DFT results

HBiSe$_2$O$_6$, neutral oxygen vacancy defect (VO) (site 4 of 6) in a sheet, 30-atom simulation cell
functional: HISS
computed widest DOS gap near the Fermi level E$_F$: 3.968 eV
computed electronic gap between occupied and empty levels: 3.968 eV